According to optB88-vdW//rev-vdW-DF2, the reaction Al(CH3CH(CH2)CH3)3* → Al(CH3CH(CH2)CH3)2* + CH3CH(CH2)CH3* on Al/Ni-terminated NiAl(110) precovered with 1.8 CH3CH(CH2)CH3 per nm² (1.64 nm² surface supercell) (remark: the same calculation in rev-vdW-DF2 missed its lab check on clean surfaces' barriers) has a saddle-point energy with respect to the gaseous reactant of -1.47 eV.
According to collision-limit rate theory on r2SCAN-D4//ωB97X-D3(BJ), gas-phase ligand exchange between TiH₃I and AlH₃ to form TiH₄ and AlH₂I (remark: not checked against measurements; no saddle was found, and the real rate may be far lower; the pair may be trapped as a complex) has a log10 rate constant (upper bound, cm3 molecule-1 s-1, 100 °C, high-P limit) of -17.0, a log10 rate constant (upper bound, cm3 molecule-1 s-1, 200 °C, high-P limit) of -15.4, a log10 rate constant (upper bound, cm3 molecule-1 s-1, 300 °C, high-P limit) of -14.3 and a log10 rate constant (upper bound, cm3 molecule-1 s-1, 400 °C, high-P limit) of -13.6.